Computed values

Formula, Symmetry, Method, Mean interband ε2 from 800 to 2500 nm
trigonal Ag3O, P-31m, DFT (r2SCAN), 8.6
orthorhombic TaNbGa2, Pmc21, DFT (r2SCAN), 37
orthorhombic Sr2Pt3Au4, Fmmm, DFT (r2SCAN), 32
monoclinic Hf4AlSi4, C2/m, DFT (r2SCAN), 38
rhombohedral Sc4Ir2ZnGa, R-3m, DFT (r2SCAN), 31
orthorhombic CrCo2Ir, Cmcm, DFT (r2SCAN), 48
monoclinic Hf2SbSe6, C2/m, r2SCAN+rVV10, 4.4
cubic CaY6S8, Fm-3m, DFT (r2SCAN), 1.9
hexagonal LaZrAu2Ga2, P-6m2, DFT (r2SCAN), 22
NbPd3Pt4, I4/mmm, DFT (r2SCAN), 72
tetragonal DyPt3B, P4mm, DFT (r2SCAN), 28
monoclinic Mg2Ag3Au2, C2/m, DFT (r2SCAN), 49
CaCu3P2, C2/m, DFT (r2SCAN), 14
hexagonal LaScNi4Ga2, P-6m2, DFT (r2SCAN), 31
Ni2TiGe, P63/mmc, DFT (r2SCAN), 23
hexagonal LuPtP, P-6m2, DFT (r2SCAN), 13
tetragonal LaAu4Al8Ge, I4/mmm, DFT (r2SCAN), 29
monoclinic PdTi2Se6, C2/m, r2SCAN+rVV10, 12
orthorhombic PrRe4Si2, Cmmm, DFT (r2SCAN), 21
trigonal WRe3Be8, P3m1, DFT (r2SCAN), 40
tetragonal RhCuSn4, I41/amd, DFT (r2SCAN), 39
orthorhombic BaYPdTe3, Cmcm, r2SCAN+rVV10, 6.0
Fe4CoAl, P4/mmm, DFT (r2SCAN), 36
trigonal Nb3S4, P-3m1, r2SCAN+rVV10, 11